compound & space group & system & functional & remark & result \\
\hline
3C-SiC & No. 216 & C$_\text{i}$, M$_{tot}$ = 1 μ_B at q = +1, M$_{tot}$ = 2 μ_B at q = 0 & r2SCAN + one-dimensional multiphonon theory with HSE06 coupling & the spin is unsure; the carrier changes its orbital on the way; from an extrapolated curve; other routes probably dominate; such values missed their lab check badly, and real capture can be far faster & σ$_p$ (direct multiphonon, 300 K, q = 0) 3.7e-18 cm² \\
wurtzite GaN & - & S$_\text{N}$–Vac$_\text{Ga}$ complex, M$_{tot}$ = 1 μ_B at q = -1, M$_{tot}$ = 0 μ_B at q = -2 & HISS + one-dimensional multiphonon theory with HSE06 coupling & from an extrapolated curve; other routes probably dominate; such values missed their lab check badly, and real capture can be far faster & σ$_p$ (direct multiphonon, 300 K, q = -2) 1.2e-21 cm² \\
β-Ga2O3 & C2/m & Na on Ga's site, on the Ga site with 6 O neighbours at a mean 2.00 Å, net spin 1 μB at charge +1 and 0 μB at charge 0 & r2SCAN + one-dimensional multiphonon theory with HSE06 coupling & the spin is unsure; the host also self-traps holes; such values missed their lab check badly, and real capture can be far faster & σ$_p$ (direct multiphonon, 300 K, q = 0) 1.5e-15 cm² \\
diamond cubic Si & No. 227 & pair made of Au on a lattice site and a vanadium interstitial, M$_{tot}$ = 2 μ_B at q = 0, M$_{tot}$ = 3 μ_B at q = -1 & r2SCAN + one-dimensional multiphonon theory with HSE06 coupling & other routes probably dominate; such values missed their lab check badly, and real capture can be far faster & σ$_n$ (direct multiphonon, 300 K, q = 0) 6.6e-17 cm² \\
alpha-Al$_2$O$_3$ & No. 167 & Be$_\text{Al}$, M$_{tot}$ = 2 μ_B at q = +1, M$_{tot}$ = 1 μ_B at q = 0 & HISS + one-dimensional multiphonon theory with HSE06 coupling & such values missed their lab check badly, and real capture can be far faster & σ$_p$ (direct multiphonon, 300 K, q = 0) 4.5e-15 cm² \\
hexagonal La2O3 & P-3m1 & C on O's site, net spin 1 μB at charge +3 and 2 μB at charge +2, in a metastable form at charge +3 & r2SCAN + one-dimensional multiphonon theory with HSE06 coupling & one charge is never the lowest (negative U); the host also self-traps holes; from an extrapolated curve; such values missed their lab check badly, and real capture can be far faster & σ$_p$ (direct multiphonon, 300 K, q = +2) 7.3e-19 cm² \\